Computed values

1. Mo3S4 [R-3, rhombohedral], -1.5% uniaxial deformation along [1-100]: r2SCAN lattice parameter c 11.03 Å, mass density 5.143 g/cm³, mean distance to the closest neighbouring atom 2.418 Å, smallest first-neighbour distance of sulfur 2.412 Å, largest S–ligand distance in the first coordination shell 2.456 Å, mean strain normal to the load axis 0.492 % [experimental value: unstrained Mo3S4 (R-3): density = 5.2 g/cm³ (X-ray density from lattice parameters); unstrained Mo3S4 (α, R-3): a = 9.2, c = 10.88 Å]
2. CuGaTi2O6 [R3, rhombohedral], (10-10)-plane biaxial strain: -3.6%: PBEsol lattice parameter c 13.18 Å, mass density 5.568 g/cm³, mean distance to the closest neighbouring atom 1.885 Å, smallest first-neighbour distance of titanium 1.854 Å, largest Ti–ligand distance in the first coordination shell 2.131 Å, out-of-plane strain normal to (10-10) 3.666 %
3. Pb2SeBr2 [R-3m, rhombohedral], -1.2% uniaxial deformation along [1-100]: r²SCAN+rVV10 lattice parameter c 29.79 Å, mass density 6.670 g/cm³, mean distance to the closest neighbouring atom 3.042 Å, smallest first-neighbour distance of selenium 3.075 Å, largest Se–ligand distance in the first coordination shell 3.086 Å, mean strain normal to the load axis 0.407 %
4. Hf5N4 [I4/m, tetragonal], (110)-plane biaxial strain: -1.2%: r2SCAN lattice parameter c 4.503 Å, mass density 13.95 g/cm³, mean distance to the closest neighbouring atom 2.193 Å, smallest first-neighbour distance of nitrogen 2.177 Å, largest N–ligand distance in the first coordination shell 2.274 Å, out-of-plane strain normal to (110) 0.877 %
5. Rb3TcO4 [I-42m, tetragonal], +1% uniaxial deformation along [100]: HSE06 lattice parameter c 8.341 Å, mass density 4.007 g/cm³, mean distance to the closest neighbouring atom 2.183 Å, smallest first-neighbour distance of rubidium 2.779 Å, largest Rb–ligand distance in the first coordination shell 2.925 Å, mean strain normal to the load axis -0.468 %
6. Au2CuSbO4 [P1, triclinic]: PBEsol (remark: doubtful) lattice parameter c 5.664 Å
7. CFN [Imm2, orthorhombic], at 3 GPa: r²SCAN+D3(BJ) lattice parameter c 5.122 Å, mass density 1.927 g/cm³, mean distance to the closest neighbouring atom 1.184 Å, smallest first-neighbour distance of nitrogen 1.154 Å, largest N–ligand distance in the first coordination shell 1.154 Å, relative change in volume ΔV/V0 -18.93 %
8. Ca2Au2AsSb [P3m1]: PBEsol (remark: doubtful) lattice parameter c 7.684 Å